| Formula | Space group | System | Theory | Remark | Result |
|---|---|---|---|---|---|
| rutile (titanium dioxide) | - | ruthenium dopant on a titanium site (Ru(Ti)), net spin 1 μB at charge -1 and 0 μB at charge -2 | HSE06 | depends on the cell's size; the host also self-traps holes; such barriers missed their lab check, and real ones can be far lower | classical activation energy for hole capture at charge -2, from the CC diagram 1.99 eV; Marcus barrier for hole capture in charge state -2 2.28 eV |
| beta-gallium oxide | C2/m | hafnium dopant on a gallium site complexed with a vacant oxygen site (Hf(Ga)–Va(O)), on the Ga site with 6 O neighbours at a mean 2.00 Å and the O site with 3 Ga neighbours at a mean 1.87 Å, net spin 1 μB at charge +2 and 0 μB at charge +1, in a metastable form at charge +2 | r2SCAN | one charge is never the lowest (negative U); the pair isn't bound at some charges; from an extrapolated curve; such barriers missed their lab check, and real ones can be far lower | classical barrier for electron capture at charge state +2 (configuration-coordinate diagram) 0.20 eV; Marcus barrier for conduction-band electron capture by the +2 charge state 0.25 eV |